Computed values

| compound | space group | system | method | remark | result |
|---|---|---|---|---|---|
| stannite Cu2HgSnSe4 | - | - | LAK | - | calculated energy gap between occupied and unoccupied states 0.025 eV |
| GeSi3 | R3m | (11-20) surface, 7.8 Å film, hydrogen-capped | r2SCAN+rVV10 | - | IP 4.8 eV |
| Ir2 O8 Ru1 W1 | P2/m | - | DFT (PBEsol) | doubtful: it includes the strain energy of another functional's geometry | formation enthalpy -1.2 eV per atom |
| β-tin nitride | - | Ge_N (site 2 of 2), 1 out of 16 | r2SCAN meta-GGA | doubtful | net spin magnetic moment per cell 0.333 μ_B; maximum site-projected spin moment 0.019 μ_B |
| Mo1 Ta1 W6 | P2/m | neutral V_Ta, 32-atom cell, chemical potentials of the pure elements | DFT (PBEsol) | - | ΔE_f 4.0 eV |
| indium monotelluride | R3m | 2D form, N = 2 layers | PBE+D3(BJ) | - | IP 5.0 eV |
| germanium selenide | - | 2D form | DFT (PBE) | - | IP 4.3 eV |
| Mo1 S4 Zr1 | Pmma | 2D form, N = 2 layers | r2SCAN+rVV10 | - | density of states N(E) averaged over approximately E_F ± 0.2 eV 0.493 states/eV per atom |